Simulation summary

According to SevenNet-0 (machine-learned potential), BaCu2Se2 (P-3m1) (on the lattice of SrCu2Se2) (remark: without LO-TO splitting) has a maximum zone-center phonon frequency (no LO-TO splitting) of 214 cm^-1. According to PET-OMAD-S (machine-learned potential), CaMgSi (P4/nmm) (remark: without LO-TO splitting) has a maximum zone-center phonon frequency (no LO-TO splitting) of 310 cm^-1. According to PET-MAD-S 1.6 (machine-learned potential), In2GaSb3 (Cmc21) (remark: without LO-TO splitting) has a maximum zone-center phonon frequency (no LO-TO splitting) of 206 cm^-1. At the rVV10 level, As4Se5 (No. 11) (at 1.5 GPa) (remark: without LO-TO splitting) shows a maximum zone-center phonon frequency (no LO-TO splitting) of 232 cm^-1.